Calculated properties

According to rev-vdW-DF2, CuNiO<sub>2</sub> [I4<sub>1</sub>22] (remark: doubtful: it includes the strain energy of another functional's geometry) has an energy of mixing ΔE<sub>mix</sub> (reference states: CuO and NiO, both in space group P42/mmc) of 5.864 meV per atom.

At the DFT-PBEsol level, Cu<sub>3</sub>NiO<sub>4</sub> [Fmmm] (remark: doubtful) shows an energy of mixing ΔE<sub>mix</sub> (reference states: CuO and NiO, both in space group P42/mmc) of 1.598 meV per atom.